First-principles data

| Compound | Symmetry | System | Functional | Remark | Result |
|---|---|---|---|---|---|
| Cu7Al3 | No. 12 | - | GGA-PBEsol | - | electronic DOS in a window of about ±0.2 eV centered on the Fermi energy 0.266 states/eV per atom; Voigt–Reuss–Hill shear modulus 48.17 GPa; Hill-averaged Young's modulus 130.4 GPa; Voigt-Reuss-Hill Poisson ratio ν_VRH 0.353; longitudinal sound speed in the polycrystalline material 5.439 km s⁻¹; speed of sound (shear waves, polycrystal) 2.590 km s⁻¹ |
| Ba2AgIn2(010) surface | No. 12 | 5.2 Å thick film | GGA-PBEsol | - | electronic DOS in a window of about ±0.2 eV centered on the Fermi energy 0.854 states/eV per atom |
| Ti2SnN | - | (11-20) film, about 8 Å thick (on the ordered crystal's own axes) | r²SCAN | - | electronic DOS in a window of about ±0.2 eV centered on the Fermi energy 0.579 states/eV per atom |
| TiNb2Ge6(001) surface | No. 21 | 20.3 Å thick film | GGA-PBEsol | - | electronic DOS in a window of about ±0.2 eV centered on the Fermi energy 0.602 states/eV per atom |
| RuPdGa2(110) surface | No. 123 | 6.5 Å thick film | HSE | - | electronic DOS in a window of about ±0.2 eV centered on the Fermi energy 0.346 states/eV per atom |
| Ru3CoNi2 | Cm | - | r²SCAN | - | electronic DOS in a window of about ±0.2 eV centered on the Fermi energy 1.004 states/eV per atom |
| Ge3C | - | (11-20)-oriented slab, around 7 Å thick, {110} surface in the parent cubic setting | optPBE-vdW | - | electronic DOS in a window of about ±0.2 eV centered on the Fermi energy 0.444 states/eV per atom |
| YCo2AlC(100) surface | No. 63 | 5.7 Å thick film | HSE12s | - | electronic DOS in a window of about ±0.2 eV centered on the Fermi energy 0.454 states/eV per atom |
| BaPt2AsSb(010) surface | No. 11 | 9.3 Å thick film | GGA-PBEsol | doubtful: the cells may differ in a second way, such as a distortion that only some of them made, so their differences needn't come from the stated change | electronic DOS in a window of about ±0.2 eV centered on the Fermi energy 0.465 states/eV per atom |
| ordered Hf2.5Zr0.5Co2(110) surface | No. 123 | 6.7 Å thick film | GGA-PBEsol | - | electronic DOS in a window of about ±0.2 eV centered on the Fermi energy 0.757 states/eV per atom; largest local spin magnetic moment μ_spin 0.324 Bohr magnetons |
| IrCoGe2 | Fm-3m | - | r²SCAN | - | electronic DOS in a window of about ±0.2 eV centered on the Fermi energy 0.287 states/eV per atom; ⟨v_F⟩ 8.158 10⁵ m/s; spin polarization ratio near the Fermi energy 32.25 %; largest local spin magnetic moment μ_spin 1.542 Bohr magnetons |
| Ca2MgIn6 | No. 164 | - | TM | doubtful | electronic DOS in a window of about ±0.2 eV centered on the Fermi energy 0.395 states/eV per atom |
| Ti4IrAu | P4/mmm | (110) surface, 8.6 Å film | vdW-DF-C09 | - | electronic DOS in a window of about ±0.2 eV centered on the Fermi energy 1.196 states/eV per atom |
| LaRhSn2(100) surface | No. 63 | 11.3 Å thick film | GGA-PBEsol | - | electronic DOS in a window of about ±0.2 eV centered on the Fermi energy 0.665 states/eV per atom |
| Zr3NbC2N2(11-20) surface | No. 166 | 4.8 Å thick film | r²SCAN | - | electronic DOS in a window of about ±0.2 eV centered on the Fermi energy 0.414 states/eV per atom |
| FeNi5 | P4/mmm | (110) surface, 10.4 Å film | r²SCAN | - | electronic DOS in a window of about ±0.2 eV centered on the Fermi energy 0.996 states/eV per atom; spin polarization ratio near the Fermi energy -75.67 %; largest local spin magnetic moment μ_spin 3.294 Bohr magnetons |
| MgScRhPt(110) surface | No. 216 | 4.5 Å thick film | r2SCAN+SOC | - | electronic DOS in a window of about ±0.2 eV centered on the Fermi energy 0.334 states/eV per atom |
| LuAgSn | No. 186 | - | r2SCAN+SOC | - | electronic DOS in a window of about ±0.2 eV centered on the Fermi energy 0.138 states/eV per atom |
| Hf2PbC(11-20) surface | No. 194 | 8.3 Å thick film | HSE | - | electronic DOS in a window of about ±0.2 eV centered on the Fermi energy 0.352 states/eV per atom |
| TaWMoSi6(110) surface | No. 107 | 6.8 Å thick film | r²SCAN | - | electronic DOS in a window of about ±0.2 eV centered on the Fermi energy 0.592 states/eV per atom |
| TaCoCuAl(110) surface | No. 99 | 6.0 Å thick film | GGA-PBEsol | - | electronic DOS in a window of about ±0.2 eV centered on the Fermi energy 0.729 states/eV per atom |
| MgCo4Sn6 | I-42m | (001) surface, 14.0 Å film | LDA | - | electronic DOS in a window of about ±0.2 eV centered on the Fermi energy 0.579 states/eV per atom |
| MoPt2(100) surface | No. 71 | 5.5 Å thick film | rev-vdW-DF2 | - | electronic DOS in a window of about ±0.2 eV centered on the Fermi energy 0.532 states/eV per atom |
| Pt2Cu(001) surface | No. 63 | 3.9 Å thick film | rMS-RPBEl | - | electronic DOS in a window of about ±0.2 eV centered on the Fermi energy 1.236 states/eV per atom |
| LaRuGe3 | No. 107 | - | HSE | - | electronic DOS in a window of about ±0.2 eV centered on the Fermi energy 0.303 states/eV per atom |
| Rh3Pt | No. 139 | - | r²SCAN | - | electronic DOS in a window of about ±0.2 eV centered on the Fermi energy 1.430 states/eV per atom; ⟨v_F⟩ 4.386 10⁵ m/s |
| HfTi2Se | No. 63 | - | GGA-PBEsol | - | electronic DOS in a window of about ±0.2 eV centered on the Fermi energy 0.709 states/eV per atom; Voigt–Reuss–Hill shear modulus 73.97 GPa; Hill-averaged Young's modulus 189.1 GPa; Voigt-Reuss-Hill Poisson ratio ν_VRH 0.279; longitudinal sound speed in the polycrystalline material 5.270 km s⁻¹; speed of sound (shear waves, polycrystal) 2.920 km s⁻¹ |
| ScIr2Ga4 | R-3m | - | LDA | - | electronic DOS in a window of about ±0.2 eV centered on the Fermi energy 0.474 states/eV per atom |
| Sc3S2(11-20) surface | No. 166 | 3.6 Å thick film | HSE | - | electronic DOS in a window of about ±0.2 eV centered on the Fermi energy 0.915 states/eV per atom |
| CrMnRuAs | No. 216 | - | GGA-PBEsol | doubtful | electronic DOS in a window of about ±0.2 eV centered on the Fermi energy 0.389 states/eV per atom; ⟨v_F⟩ 2.334 10⁵ m/s; spin polarization ratio near the Fermi energy 83.59 %; Voigt–Reuss–Hill shear modulus 78.74 GPa; Hill-averaged Young's modulus 209.9 GPa; second-order elastic constant C11 307.7 GPa |
| ScCuIn | P63/mmc | - | r²SCAN | - | electronic DOS in a window of about ±0.2 eV centered on the Fermi energy 0.694 states/eV per atom |
| Pt5NiGe3(010) surface | No. 38 | 5.8 Å thick film | HSE | - | electronic DOS in a window of about ±0.2 eV centered on the Fermi energy 0.307 states/eV per atom |